Task: estimate the r²SCAN+rVV10 result for AuGe3Te4 [Imm2].
Answer: perceptual lightness L* 90, colour parameter a* 0.00, CIELAB yellow-blue coordinate b* 0.00 and metric chroma C*ab 0.00

Task: estimate the r²SCAN result for In2YBa [P4/mmm].
Answer: atomic volume 32.0 Å3/atom

Task: estimate the r²SCAN+rVV10 shifted to the HSE06 gap result for PdRe2O8 [P-3].
Answer: refractive index perpendicular to the c axis at 589 nm 2.12 and refractive index along the c axis at 589 nm 2.09

Task: estimate the r²SCAN result for La2Pt4B [P21/m].
Answer: perceptual lightness L* 75, colour parameter a* 2, CIELAB yellow-blue coordinate b* 1 and metric chroma C*ab 3

Q: What does r²SCAN+rVV10 give for Rh3SBr7 [P3m1]?
A: The atomic volume is 24.1 Å3/atom.

Task: estimate the r²SCAN result for InAgCsF6 [Imma].
Answer: max. atomic-sphere spin moment ms 0.49 μB, mean spin-splitting energy over the uppermost 1 eV of the occupied bands 0.019 eV, average spin splitting in the lowest 1 eV of unoccupied states 0.005 eV and total energy of the lowest non-AM ordering minus that of the lowest AM ordering 0.0 meV per magnetic atom

Task: estimate the r²SCAN result for BeGd2EuO5 [P2_1/c].
Answer: occupation n_4f per Gd atom 7.1, VBM-referenced center of mass of the occupied Gd 4f partial DOS -5.76 eV, occupation n_2p per O atom 4.9 and VBM-referenced center of mass of the occupied O 2p partial DOS -5.47 eV

Q: What does r²SCAN+rVV10 give for Sn3TeSe6 [P21/m]?
A: The occupation n_4p per Se atom is 4.4 and the mean energy of the filled selenium 4p states measured from the Fermi level is -3.03 eV.

Task: estimate the r²SCAN result for Mg7Zn3 [P63mc].
Answer: perceptual lightness L* 93, colour parameter a* 0.00, CIELAB yellow-blue coordinate b* 0.00 and metric chroma C*ab 1

Q: What does r²SCAN+U give for MoCs3F7 [P4/mbm]?
A: The atomic volume is 21.0 Å3/atom.

Task: estimate the HSE06 result for Mo4GaTe8 [F-43m].
Answer: computed VBM–CBM gap 0.75 eV

Q: What does r²SCAN give for ZrYSbO6 [P-31c]?
A: The average Y Bader charge is 2.35 e, the average Zr Bader charge is 2.68 e, the average Sb Bader charge is 3.06 e and the average O Bader charge is -1.35 e.